DFT results

formula  space group  system  functional  resistivity at 300 K [μΩ cm]
TaTiGe₂Si₂  C2, #5  in the unit cell of ZrTiGe₂Si₂  r²SCAN  24.5
Hf₃Zn₂Sn  P4/mmm, #123  -  PBEsol  40.6
LaRhNiP2  I-4m2  -  PBEsol  53.7
Pt₃In  P6₃/mmc, #194  -  r²SCAN  38.5
ZrTi₂Pd  P4/mmm, #123  -  r²SCAN  40.9
Sc₂Al  I4/mmm, #139  -  r²SCAN  39.3
TiMoCAs  P-6m2  -  r²SCAN  59.4
CoSe  P6₃/mmc, #194  -  r²SCAN  31.2
W₅Nb₃  P4̄m2, #115  -  PBEsol  46.4
Zr₂MoAu  Fm3̄m, #225  -  PBEsol  20.4
PtPd2NiGe2  P-4m2  -  r²SCAN  26.7
Hf₄CN₃  P3̄m1, #164  in the unit cell of Nb₄CN₃  r²SCAN  17.8